Calculated properties

With RPBE//r2SCAN+rVV10, we obtain for the removal of one surface atom as Cu(g) on initially bare Cu(111), after adsorbing 4.6 N per nm² (0.66 nm² cell) (remark: not checked against measurements; a rebuilt layer, which a real surface needn't reach; an upper bound) a removal energy (at the easiest site found, with any ligands taken from the surface) of 3.45 eV.
Calculations on the removal of one surface atom as SiBr(g) on Si(100)-(2×1), with one H on each dimer atom, after replacing 1.7 H per nm² by Br (1.18 nm² cell) with HSE06//r2SCAN+rVV10 (remark: not checked against measurements; an upper bound) yield a removal energy (at the easiest site found, with any ligands taken from the surface) of 6.19 eV.
With RPBE//r2SCAN+rVV10, we obtain for the removal of one surface atom as HfF4(g) on hydroxylated monoclinic HfO₂(-111) (2.3 terminal + 2.3 bridging OH nm⁻²) after adsorbing 4.6 HF nm⁻² (A = 1.31 nm² per surface cell) (remark: not checked against measurements; a rebuilt layer, which a real surface needn't reach; an upper bound) a removal energy (at the easiest site found, with any ligands taken from the surface) of 4.88 eV.
With RPBE//r2SCAN+rVV10, we obtain for the removal of one surface atom as GeO(g) on bare buckled-dimer Ge(100), p(2×2) cell, following oxygen adsorption to 3.1 × 10¹⁴ cm⁻² (A = 1.28 nm² per surface cell) (remark: not checked against measurements; a rebuilt layer, which a real surface needn't reach; an upper bound) a removal energy (at the easiest site found, with any ligands taken from the surface) of 1.70 eV.
With rev-vdW-DF2//r2SCAN+rVV10, we obtain for the removal of one surface atom as SiF4(g) on (101)-oriented α-cristobalite SiO₂ with a starting surface fluorine density of 4.9 atoms/nm² and HF then adsorbed to 2.5 molecules/nm² (A = 1.63 nm² per surface cell) (remark: not checked against measurements; a rebuilt layer, which a real surface needn't reach; an upper bound) a removal energy (at the easiest site found, with any ligands taken from the surface) of 5.20 eV.
With r2SCAN+rVV10, we obtain for the removal of one surface atom as AlCl2(g) on Cl-covered Al(110) at a coverage of 17.8 Cl atoms/nm², starting from the clean surface (A = 0.90 nm² per surface cell) (remark: not checked against measurements; a rebuilt layer, which a real surface needn't reach; an upper bound) a removal energy (at the easiest site found, with any ligands taken from the surface) of 2.47 eV.
With RPBE//r2SCAN+rVV10, we obtain for the removal of one surface atom as GaF3(g) on initially bare amorphous InGaZnO4, after adsorbing 12.0 HF per nm² (1.16 nm² cell) (remark: not checked against measurements; a rebuilt layer, which a real surface needn't reach; an upper bound; one patch of a glass that a learned potential made) a removal energy (at the easiest site found, with any ligands taken from the surface) of 1.81 eV.
Calculations on the removal of one surface atom as H2O(g) on initially bare amorphous Al2O3, after adsorbing 9.9 HF per nm² (1.11 nm² cell) with HSE06//r2SCAN+rVV10 (remark: not checked against measurements; a rebuilt layer, which a real surface needn't reach; an upper bound; one patch of a glass that a learned potential made; the slab may be too thin) yield a removal energy (at the easiest site found, with any ligands taken from the surface) of 0.62 eV.